DFT results

We ran PBEsol on interstitial C next to a vacancy of Al in Al6Re [Cmcm] (vacancy on the 8f Al site) (remark: not checked against measurements) and found that its formation energy above that of the most favorable C site, at the Al-rich extreme where the formation energy of a native defect falls to zero is 1.99 eV, its formation energy above that of the most favorable C site, at the Re-rich extreme where the formation energy of a native defect falls to zero is 0.77 eV and its relative formation energy of C (most stable site = 0) at chemical potentials midway between the two limits is 0.99 eV.